[r2SCAN+rVV10] trigonal Ga3O4F [P-3]: B_0 = 121 GPa
[LDA] rhombohedral Y3Co2Se2 [R-3m]: formation energy = -1.24 eV atom⁻¹
[PBE] rhombohedral LuCu3S3 [R-3]: magnetic moment per atom = 0.00 μB/atom
[PBE] RuBi4Br2 [I4/m]: average volume per atom = 36.4 Å³ per atom
[r2SCAN+rVV10] rhombohedral IrTeBr [R3m]: magnetic moment per atom = 0.00 μB/atom
[r2SCAN+U] GaF3 [R-3c], no spin: density = 4.57 g/cm³ [experimental value: GaF3 (trigonal, R-3c): density 4.47 g/cm³ (heated in F2 at 630 C)]
[r²SCAN] orthorhombic La2MnO4 [Cmce]: average volume per atom = 14.6 Å³ per atom
[r²SCAN] cubic FeH (iron monohydride) [Fm-3m]: density = 6.92 g/cm³, signed distance to the hull of all other phases (positive above) = 60 meV per atom, cohesive energy per atom = 3.44 eV atom⁻¹, DOS(E_F) = 0.39 per eV per atom